Computed values

Task: estimate the SevenNet-0 (machine-learned potential) result for Ba3 Be1 N2 O1 (#123).
Answer: E_f -1.3 eV/atom